Crystal, Case, Method, Remark, Quadrupole coupling eQVzz/h of ⁵¹V [MHz]
4H-SiC, "substitutional vanadium impurity at the Si site paired with a substitutional S impurity at the C site, 4H polytype, charge 0, spin 3/2, on the quasi-cubic site of C and the quasi-cubic site of Si, about Cs symmetry, nucleus: V with 4 C at 2.02 to 2.49 Å and 1 S at 2.30 Å, part of the defect and with the most spin", r²SCAN on HSE06 geometries, "not checked against measurements; the sign means little, as η is near 1", 7.15